[harmonic transition-state theory on optB88-vdW//rev-vdW-DF2] dissociation of adsorbed AlF into adsorbed Al and F on Mo(110) (remark: the same calculation in rev-vdW-DF2 missed its lab check on barriers): 200 °C forward rate constant, log10(k/s⁻¹) = 0.6, 300 °C forward rate constant, log10(k/s⁻¹) = 2.7, 400 °C forward rate constant, log10(k/s⁻¹) = 4.1, log10(k_rev/s⁻¹) at 300 °C, per site at unit coverages = 9.0, common logarithm of the reaction probability per molecule striking the surface from the gas at 300 °C = 0.0
[harmonic transition-state theory on rev-vdW-DF2] splitting of surface-bound RuF into adsorbed ruthenium and fluorine atoms on Ru(0001) (remark: this method missed its lab check on barriers): 200 °C forward rate constant, log10(k/s⁻¹) = 1.0, 300 °C forward rate constant, log10(k/s⁻¹) = 3.1, 400 °C forward rate constant, log10(k/s⁻¹) = 4.5, log10(k_rev/s⁻¹) at 300 °C, per site at unit coverages = 9.3